We ran HISS on the GaZnFe4 (100) surface (C2/m) (film thickness 14.0 Å) and found that its workfunction is 3.8 eV. When the Ag2Pd3Y3 (10-11) surface (P6_3/mcm) (film thickness 8.8 Å) is calculated with DFT (r2SCAN), the average DOS within approximately ±0.2 eV of the Fermi level is 0.571 states/eV per atom. We ran DFT (r2SCAN) on a (100) slab of V2O3 (divanadium trioxide) (C2/m) (film thickness 9.9 Å) and found that its surface energy is 1.2 J/m². When a Si-for-As substitution in a sheet of MnAsS4 (substitution level 1/6) is calculated with BEEF-vdW, the average DOS within approximately ±0.4 eV of the Fermi level is 0.235 states/eV per atom, the near-EF spin polarization is -32.68 %, the total spin moment per cell is 13.42 Bohr magnetons and the largest local magnetic moment (spin contribution) is 2.594 Bohr magnetons.